Simulation summary

With RPBE, we obtain for rock-salt SrO [Fm-3m, cubic] an ε_∞ of 3.74. When it is measured, the electronic permittivity is 3.31 (NaCl type).